DFT results

Ga3AlP3As [No. 38]
functional: r2SCAN meta-GGA
remark: doubtful: it includes the strain energy of another functional's geometry
energy of mixing from Ga4P3As and Al4P3As in the Amm2 structure: -1.978 meV/atom